Computed values

| Crystal | Case | Method | Remark | Result |
|---|---|---|---|---|
| O vacancy with 2 added H atoms near the amorphous SiO$_2$/amorphous InGaZnO$_4$ interface | at a depth of 2.2 Å in amorphous InGaZnO$_4$ from interface 1 | HISS | one site in one model; a lower structure may be missing; the passivant doesn't stay bonded at the defect; includes a wider rearrangement of the stack; an unsure charge correction; not checked against measurements | energy released on binding 2 free H atoms, for E$_F$ = E$_{VBM}$ of amorphous InGaZnO$_4$ 12.45 eV; binding energy of 2 H relative to free atoms (positive = bound), with the Fermi level at midgap of amorphous InGaZnO$_4$ 8.89 eV |
| an O vacancy with added 2 H near the interface of amorphous Al2O3 on amorphous InGaZnO4 | 2.4 Å into the amorphous InGaZnO4 from interface 1 | HISS | one site in one model; not checked against measurements | total energy gain from adding 2 free H atoms, with the Fermi level at the bottom of the conduction band of amorphous InGaZnO$_4$ 5.61 eV |
| O vacancy with 2 added H atoms near the amorphous Al$_2$O$_3$/amorphous SiO$_2$ interface | at a depth of 1.2 Å in amorphous Al$_2$O$_3$ from interface 1 | DFT (r2SCAN) | one site in one model; a nearby site is lower; a lower state of another sort isn't counted; includes a wider rearrangement of the stack; a lower structure may be missing; the passivant doesn't stay bonded at the defect; an unsure charge correction; not checked against measurements | energy released on binding 2 free H atoms, for E$_F$ = E$_{VBM}$ of amorphous Al$_2$O$_3$ 8.03 eV |
| In vacancy with 2 added H atoms near the amorphous Al$_2$O$_3$/amorphous In$_3$GaZn$_2$O$_8$ interface | at a depth of 2.3 Å in amorphous In$_3$GaZn$_2$O$_8$ from interface 1 | hybrid DFT (HSE06) | one site in one model; not checked against measurements | E$_{bind}$(2 H) referenced to free atoms, positive for binding, q = 0 for both initial and final states 8.28 eV |